Simulation summary

1. monoclinic RuAsTe (space group P2₁/c, No. 14), at 300 K: DFT-r2SCAN lattice thermal conductivity 22 W/(m K), isotopically pure lattice thermal conductivity 24 W/(m K), lattice thermal conductivity in 100 nm grains 11 W/(m K), lattice thermal diffusivity 12 mm²/s, isochoric heat capacity 1.93 MJ/(m³ K), heat capacity weighted anharmonic linewidth percent of frequency 0.20